{"compound": "polar orthorhombic (Pca21) HfO2 with Ti on 12.5% of the cation sites", "system": "clamped to the polar phase's (001) plane at 0% biaxial strain, in its own lowest orientation, one quasi-random Hf28Ti4O64 cell", "method": "r2SCAN+rVV10", "volume per cation site [Å³]": 32.54, "mean in-plane stress (positive if tensile) [GPa]": 0.0}
{"compound": "hydroxylated m-HfO2 (001) with bridging OH at 7.6 per nm²", "system": "recoil ejection of H from the surface, H recoil perpendicular to and away from the surface, outermost site, 1 H–O surface bond, cell area 1.06 nm², 0 K", "method": "RPBE on r2SCAN geometries", "remark": "not checked against measurements", "frozen-atom removal energy (to take neutral H far away with every atom frozen) [eV]": 4.85}
{"compound": "gas-phase ion-pair formation e⁻ + Ru(vtms)(CO)3 → Ru(vtms)(CO)2⁻ + CO⁺ + e⁻", "system": "vtms: vinyltrimethylsilane", "method": "r2SCAN-D4//ωB97X-D3(BJ)", "remark": "not checked against measurements", "thermochemical threshold energy at 0 K [eV]": 13.82}
{"compound": "amorphous In-Zn mixed oxide with a molar In-to-Zn ratio of 1:3", "system": "O atom (neighbours Zn at 1.91 Å (which has 4 O), Zn at 2.02 Å (5 O), In at 2.07 Å (3 O); 3.0 Å from the defect) at an O vacancy holding one H (charge -1; as H on metal; the missing O was bonded to 3 In and 1 Zn; nearest metals Zn at 1.8 Å, In at 1.9 Å, Zn at 2.0 Å, In at 2.8 Å and In at 3.7 Å)", "method": "r2SCAN meta-GGA", "remark": "such values missed their lab check; a learned potential made the glass; it may ionize in a larger cell; metals trap two of the electrons, and in HSE06 such forms are almost never as stable as charge +1; includes a lasting rearrangement of the glass", "quadrupole coupling C_Q of ¹⁷O [MHz]": 5.52, "field-gradient asymmetry η": 0.30}
{"compound": "amorphous In-Zn mixed oxide with a molar In-to-Zn ratio of 1:5", "system": "O atom (bonded to 2 In and 3 Zn; 3.92 Å from the defect) at interstitial H (charge +1; as a hydroxyl; nearest metals Zn at 2.3 Å, Zn at 2.4 Å, In at 2.5 Å, In at 2.7 Å and Zn at 2.9 Å)", "method": "r2SCAN meta-GGA", "remark": "not checked against measurements; a learned potential made the glass; without the cell's charged background, about 0.2 eV higher per unit of positive charge; with the core hole its sign may differ", "initial-state O 1s binding-energy shift (relative to its element's mean in the defect-free film) [eV]": 0.31, "initial-state O 1s binding-energy shift (relative to the same atom without the defect) [eV]": 0.00}
{"compound": "a-Al2O3 (7.2 F/nm²)", "system": "etch step *AlF + *O + HF(g) + HF(g) → *AlF-F + *O-H + HF(g) (HF splitting its H-F bond over AlF and O, with a second HF as the proton's relay), at a site with one Al whose initial F bond is 1.78 Å and whose O bonds are 1.80, 1.88, 1.88 and 1.88 Å, lateral cell area 1.11 nm²", "method": "HSE06-D3(BJ)//r2SCAN+rVV10", "remark": "not checked against measurements; one patch of a glass that a learned potential made; one site of one small amorphous model; the surface is metastable, as it has a lower form", "co-adsorption energy of both molecules before reaction (negative if bound) [eV]": -1.98, "reaction energy (from the separated reactants to the separated products) [eV]": -0.94, "reaction energy (from the separated reactants to the adsorbed products, before desorption) [eV]": -1.76}
{"compound": "the reaction CHOH* → CH* + OH* on Ir(100)", "method": "r2SCAN+rVV10//rev-vdW-DF2", "remark": "the same calculation in rev-vdW-DF2 missed its lab check", "activation barrier from the adsorbed reactant [eV]": 0.36}
{"compound": "cubic Sc2O3", "space_group": "Ia-3, No. 206", "system": "hydrogen–vacancy defect pair (H_i–V_O), charge -1, C1 symmetry, local vibrational mode: the 3rd highest of 3", "method": "HSE06 at r2SCAN's lattice", "harmonic wavenumber (80-site cell, one k-point) [cm-1]": 748}
{"compound": "acidic In–As hydrolysis (cluster: In(OH)2(H2O)-AsH2, model for: InAs, etchant: aq. H3O⁺)", "system": "2 additional explicit water molecules, 1 M etchant, hydrolysis", "method": "LC-ωPBE-D3(BJ)/SMD//B3LYP-D4", "remark": "this method missed its lab check; includes the metal's uptake of water; the metal may hold too few waters", "Gibbs energy of the reactant complex relative to the separated reactants (25 °C) [kJ/mol]": -46.1, "Gibbs energy of the first transition state relative to the separated reactants (3 H transfers, 25 °C) [kJ/mol]": 35.8, "Gibbs energy of the intermediate relative to the separated reactants (with the bond whole and no new group other than water on the metal, 25 °C) [kJ/mol]": -15.9, "Gibbs energy of the second transition state relative to the separated reactants (In-As breaks, 25 °C) [kJ/mol]": 8.8, "Gibbs energy of the product complex relative to the separated reactants (25 °C) [kJ/mol]": -6.9}
{"compound": "F diffusion along the coherent interface of Ir(111) with Ru(0001)", "system": "1:1 coincidence cell, rotation angle 0°, Ru strained by 0.5% and 0.5%", "method": "GGA-PBEsol", "remark": "the same calculation in r2SCAN missed its lab check; an idealized interface", "energy of the substitutional F above the most stable state of F there [eV]": 0.00, "energy of the pair of substitutional F and a vacancy on Ir sites above the most stable state of F there [eV]": 0.84, "energy of the interstitial F above the most stable state of F there [eV]": 2.01}
{"compound": "otherwise H-covered 2×1 surface of 3C-SiC(001)", "system": "reaction SiCl4(g) → SiCl3* + Cl* (dissociative adsorption) at the two atoms of one dimer (bare Si and bare Si), 1.52 nm² simulation cell", "method": "rev-vdW-DF2//r2SCAN+rVV10", "remark": "not checked against measurements", "adsorption energy before reaction (negative if bound) [eV]": -0.40, "reaction energy (from the separated reactants to the product) [eV]": -2.63}
{"compound": "amorphous In-Ga-Zn oxide (In:Ga:Zn = 1:4:1)", "system": "O atom (bonded to 1 In, 1 Ga and 1 Zn at 1.79 to 2.09 Å), defect-free, quenched sample 5", "method": "HSE06 on r2SCAN geometries", "remark": "such values missed their lab check; a learned potential made the glass", "quadrupole coupling C_Q of ¹⁷O [MHz]": 3.96}
{"compound": "bare CoSi2(111), ending in a Si-Co-Si trilayer", "system": "ordered monolayer of the phosphonic acid C6H7O3P (R-PO(OH)2 → RPO3H* + ½ H2, R = phenyl), areal density 3.28 nm⁻², 2-molecule supercell", "method": "BEEF-vdW on rev-vdW-DF2 geometries", "remark": "not checked against measurements; a proton has passed between the heads, so the equation gives their average form", "reaction energy per molecule (from the uncoated surface and the gas, negative if favourable) [eV]": -1.91}
{"compound": "gas-phase ligand exchange between CrO2Cl2 and SiH2Cl2 to form CrH(O)2Cl and SiHCl3", "method": "ωB97X-D3(BJ)", "remark": "a species has a lower, rearranged form", "Cr-H distance (new bond in the first product) [Å]": 1.55, "Cr-H Mayer bond order (new bond in the first product)": 0.83, "Hirshfeld charge on the Cr in the first product [e]": 0.69}
{"compound": "cubic ZnTe", "system": "silicon on the tellurium site (Si_Te), defect charge -2, conc. 1E20 cm-3, temp. 300 K, relaxation-time approx., w/o free-carrier scattering", "method": "r2SCAN + T-matrix and Boltzmann transport", "remark": "this method missed its lab check on dopants that give free carriers; the defect's scattering is probably a little low; the change in the bonds probably reaches beyond the atoms calculated", "phonon frequency (below which 50% of the heat is carried) [THz]": 0.91, "phonon mean free path (below which 50% of the heat is carried) [nm]": 430}
{"compound": "MoO2Br2(ads) on Mo3Si(110) with Si termination and a precoverage of 17.7 Si/nm²", "system": "periodic surface cell of 1.35 square nanometres", "method": "rev-vdW-DF2", "remark": "this method missed its lab check on clean surfaces; the surface itself rearranges; an adsorbed state may be short-lived; the search may have missed a lower arrangement of the layer", "adsorption energy (negative if bound) [eV]": -2.29}
{"compound": "amorphous oxide with a metal composition of In:Ga:Zn = 5:1:3", "system": "O atom (bonded to 1 In, 1 Ga and 2 Zn; 3.03 Å from the defect) at interstitial H (charge -1; as a hydroxyl; nearest metals Zn at 2.3 Å, Zn at 2.4 Å, In at 2.5 Å, Zn at 2.7 Å and Ga at 2.8 Å)", "method": "r2SCAN meta-GGA", "remark": "not checked against measurements; a learned potential made the glass; the structure isn't a minimum in HSE06; it may ionize in a larger cell; metals trap two of the electrons, and in HSE06 such forms are almost never as stable as charge +1; includes a lasting rearrangement of the glass; without the cell's charged background, about 0.2 eV higher per unit of positive charge; with the core hole its sign may differ", "initial-state O 1s binding-energy shift (relative to its element's mean in the defect-free film) [eV]": -0.09, "initial-state O 1s binding-energy shift (relative to the same atom without the defect) [eV]": -0.36}
{"compound": "unsupported (0001) nanosheet of 6 cation layers taken from the wurtzite polymorph of ZnO (P6_3mc)", "system": "2×2 in-plane supercell, A = 36 Å², 1 NH2⁻ added to the positive termination and an equal number of H⁺ to the negative one", "method": "r2SCAN+rVV10", "remark": "not checked against measurements", "mean bond length of O bound to 3 cations (at the polarization's negative face) [Å]": 1.87, "mean Bader charge of O bound to 3 cations (at the polarization's negative face) [e]": -1.23, "mean bond length of OH bound to 3 cations (at the polarization's negative face) [Å]": 2.03, "mean Bader charge of OH bound to 3 cations (at the polarization's negative face) [e]": -0.64}
{"compound": "La-doped polar orthorhombic (Pca2_1) ZrO2 with La on 6.25% of cation sites, compensating vacancies on 1.56% and uncompensated vacancies on 3.12% of the O sites", "system": "σ = 0, single SQS configuration, Zr30La2O61", "method": "HSE06 on r2SCAN+rVV10 geometries", "remark": "not checked against measurements", "computed band gap (counting any defect levels) [eV]": 0.97}
{"compound": "La-doped m-Hf0.25Zr0.75O2 (P21/c), 6.25 cat% La, with 1.56% compensating O vacancies", "system": "σ = 0, single SQS configuration, Zr23Hf7La2O63", "method": "r2SCAN meta-GGA", "remark": "not checked against measurements", "mean optical permittivity": 4.76}
{"compound": "Zn on 1L 1T-HfS2 (one adsorbed atom)", "method": "transition-state theory on rev-vdW-DF2", "remark": "the same calculation in r2SCAN+rVV10 missed its lab check on barriers; the prefactor is assumed, and may be tenfold off; only a scale, as the barrier is under 3 kT", "rate per path of hopping in the easiest direction (25 °C) [s⁻¹]": 2e+12, "rate per path of hopping in the easiest direction (100 °C) [s⁻¹]": 3.2e+12, "rate per path of hopping in the easiest direction (250 °C) [s⁻¹]": 5.7e+12, "rate per path of hopping in the easiest direction (400 °C) [s⁻¹]": 8.5e+12}
{"compound": "rupture of the Si–O linkage of Si(C2H5)(CH3)2–OSiH3 by aqueous F⁻, as a cluster model of a silylated oxide or low-k film", "system": "with 3 extra explicit water molecules and 1 M etchant, via an associative route", "method": "ωB97M-V/C-PCM//B3LYP-D4", "remark": "this method missed its lab check; the change with temperature is unreliable", "log10 of the Eyring rate per bond in s⁻¹ (80 °C, 1 mol/L of etchant)": -1.9}
{"compound": "gaseous Se(OH)(OtBu)", "system": "name: (tert-butoxo)(hydroxo)selenium", "method": "G0W0@ωB97X-D3(BJ)//ωB97X-D3(BJ)", "binding energy of occupied level 13 (counted from the highest, with levels of like energy grouped) [eV]": 16.9, "binding energy of occupied level 14 (counted from the highest, with levels of like energy grouped) [eV]": 18.5}
{"compound": "amorphous SnO2", "system": "reaction Sn-O + H2 → Sn-H + H-O of one molecule with one Sn-O bond, at one 2.03 Å bond picked as typical, with the attacked Sn bonded to 6 O, and the leaving O to 3 Sn at angles of 107° and 127° to the bond, with the molecule beside it, before it reacts", "method": "r2SCAN+rVV10", "remark": "a learned potential made the glass", "Bader charge of the attacked Sn [e]": 2.52, "Bader charge of the leaving O [e]": -1.28, "Bader charge of the molecule's attacking H [e]": 0.12, "Bader charge of the transferred H [e]": -0.11}
{"compound": "β-Si3N4(0001) functionalized with NH2 at 6.0/nm² and NH at 6.0/nm²", "system": "band of the bend of NH bonded to two Si (mixed with the antisymmetric Si-N stretch of NH bonded to two Si; the lower in wavenumber of 2 such; one mode per cell) at the reacting site after the step Ru(chd)(CO)3 → Ru(chd)(CO)2* + CO (chd = 1,3-cyclohexadiene), slab model with a cell area of 1.5 nm²", "method": "r2SCAN+rVV10", "remark": "such values missed their lab check in r2SCAN+rVV10; the product may have lower forms", "harmonic wavenumber [cm-1]": 1153, "harmonic wavenumber with D in place of H [cm-1]": 1043}
{"compound": "interstitial C at the Σ5 (310)[001] symmetric tilt grain boundary in bcc Mo", "system": "carbon at an areal density of one atom per 0.31 nm² of interface, tensile loading normal to the interface at 0 K, transverse lattice held constant, 52-site bicrystal with a minimum width of 5.2 Å and interfaces 13 Å apart, strain based on the impurity-free bicrystal's length", "method": "r2SCAN meta-GGA", "remark": "not fully relaxed", "radius of the largest void, to the nearest nucleus (at 15% strain) [Å]": 2.4, "largest lateral slip between neighbouring atoms (at 15% strain) [Å]": 0.8}
{"compound": "hydroxylated (101) face of α-cristobalite SiO2 with 4.9 OH nm⁻² present as single silanols", "system": "band of the Si-O stretch of OH bonded to Hf and Si (one mode per cell) at the reacting site before the step O-HfCl(OH)2* + H2O → O-Hf(OH)3* + HCl (earlier: HfCl4 binds at O-H and loses Cl as HCl, then H2O replaces the grafted group's Cl with OH, releasing HCl (twice)), slab model with a cell area of 1.6 nm²", "method": "GGA-PBEsol", "remark": "not checked against measurements", "infrared intensity (per cell, field normal to the surface) [km/mol]": 40}
{"compound": "amorphous In-Ga-Zn oxide (In:Ga:Zn = 3:2:1)", "system": "O atom (neighbours Ga at 1.91 Å (which has 4 O), Ga at 2.02 Å (6 O), In at 2.16 Å (4 O), In at 2.29 Å (6 O); 2.45 Å from the defect) at interstitial H (charge -1; as H on metal; nearest metals Ga at 1.7 Å, In at 2.1 Å, In at 2.1 Å, In at 2.9 Å and Ga at 3.2 Å)", "method": "HSE06 on r2SCAN geometries", "remark": "such values missed their lab check; a learned potential made the glass; usually not the lowest form at this charge; the sign means little, as η is near 1", "quadrupole coupling C_Q of ¹⁷O [MHz]": 2.34, "field-gradient asymmetry η": 0.85}
{"compound": "a Ga vacancy near the interface of Al2O3 on As-terminated In0.5Ga0.5As(001)", "system": "8.3 Å into the In0.5Ga0.5As from interface 1, the upper As-terminated (001) face of In0.5Ga0.5As against Al2O3, at a site bonded to 4 As, Fermi level at the VBM of In0.5Ga0.5As, against α-Ga", "method": "HSE06 hybrid DFT", "remark": "one site in one model; not converged with the cell's size; a hybrid's energy for a metal is a doubtful reference; not checked against measurements", "formation energy (charge -2) [eV]": 4.32}
{"compound": "Rh", "space_group": "Fm-3m, No. 225", "system": "(111) cleavage through a layer of substitutional Mo on Rh sites, Mo areal density 4.0 nm⁻², i.e. 1 per 4 in-plane primitive cells, uncharged cell, interlayer spacing 2.19 Å at the cut", "method": "r2SCAN+rVV10 on r2SCAN geometries", "remark": "the same calculation in r2SCAN missed its lab check; r2SCAN probably overstates the clean faces' magnetism", "change in the relaxed work of separation per Mo atom (its segregation energy from the crystal to the new surface, negative if it embrittles) [eV]": 0.42, "relative change in the relaxed work of separation (from the pure crystal's) [%]": 5.1}
{"compound": "amorphous oxide with a metal composition of In:Ga:Zn = 2:1:1", "system": "In atom (with a share of the trapped electrons; neighbours O at 2.06, 2.16 and 2.19 Å; nearest metal Ga at 2.66 Å; 1.88 Å from the defect) at an O vacancy holding one H (charge -1; as H on metal; the missing O was bonded to 1 In, 1 Ga and 1 Zn; nearest metals Ga at 1.5 Å, In at 1.9 Å, Zn at 2.4 Å, Ga at 3.4 Å and Ga at 3.6 Å)", "method": "LAK on r2SCAN geometries", "remark": "such values missed their lab check, which had only other elements; a learned potential made the glass; it may ionize in a larger cell; metals trap two of the electrons, and in HSE06 such forms are almost never as stable as charge +1", "quadrupole coupling C_Q of ¹¹⁵In [MHz]": -276, "field-gradient asymmetry η": 0.34}
{"compound": "monoclinic ZrO2", "space_group": "P21/c, No. 14", "system": "titanium–carbon defect pair (Ti_Zr–C_O), charge -1, spin 1/2, on the O site with 4 Zr at a mean 2.21 Å, about C1 symmetry, nucleus: Zr with 6 O at 2.04 to 2.32 Å and 1 C at 2.26 Å, 2.26 Å from the atom with the most spin", "method": "HSE06 hybrid DFT", "remark": "hardly checked against measurements for such a metal; this charge is never the stable one; the isotropic part lacks core polarization", "axial ⁹¹Zr hyperfine coupling b (A∥ = a + 2b) [MHz]": -5.38}